First-principles data

We ran PET-OMAD-S (machine-learned potential) on Nb4Ga2BC [P312] and found that its E_f is -0.6 eV atom⁻¹.
When C8H12Cl4N4O2V2 [P-1] is calculated with PBEsol+SOC, the magnetization M is 0.1 μB per atom.
We ran r2SCAN on Nb2RuIrO8 [Imm2] (+1% biaxial strain in the (001) plane) and found that its maximum local spin moment is 0.726 μ_B, its E(ε) − E(0) is 2.465 meV per atom and its mean in-plane normal stress in the tension-positive convention is 3.764 GPa.
We ran r2SCAN on NiWSb2 [P63/mmc] and found that its C33 is 227.0 GPa, its C44 is 112.2 GPa, its VRH Poisson's ratio is 0.290, its longitudinal wave velocity of the polycrystalline aggregate is 4.598 km s⁻¹, its aggregate shear-wave velocity V_S is 2.499 km s⁻¹ and its elastic-constant Debye temperature T_D is 312.5 K.
We ran PET-MAD-S 1.6+D3(BJ) (machine-learned potential) on SiCl3 [R-3] (-1.6% biaxial strain in the (0001) plane) and found that its E(ε) − E(0) is 0.967 meV per atom and its mean in-plane normal stress in the tension-positive convention is -0.365 GPa.
When AgIn5 [Cmmm] (+0.8% biaxial strain in the (100) plane) is calculated with PET-OMat-S (machine-learned potential) (remark: doubtful: it relaxed to a cell whose proportions differ from the given one's by over 8%), the average volume per atom is 26 Å^3/atom.
We ran PBEsol on YMn2C2 [I4/mmm] and found that its mass density is 6.470 g/cc, its average nearest-neighbour interatomic distance is 2.121 Å, its unit-cell parameter a is 3.467 Å, its cell length c is 9.515 Å and its mean C-site bond distance (CN = 5) is 2.121 Å.
We ran HSE06 on NaP3O4Br2 [Amm2] and found that its electron band mass is 0.40 m₀.
We ran PBEsol+DMFT on HgPbMn2Te4 [C2/m] (on the lattice of HgPbZn2Te4) and found that its largest paramagnetic-state d-shell local moment at long times is 4.166 μ_B and its maximum short-time (τ = 0) d-shell moment is 4.233 μ_B.
We ran vdW-DF2 on Ti12CO3N2 [Cmm2] (at 10 GPa) and found that its density of electronic states g(E) within roughly 0.4 eV on either side of the Fermi level is 0.554 states/eV per atom.
When SnSi4Ge5 [Imm2] is calculated with r2SCAN0, the calculated direct gap E_g,dir is 1.619 eV.
We ran PBEsol on double perovskite Sr2CrTaO6 (spins alternating (001) planes) and found that its average volume per atom is 12 Å^3/atom.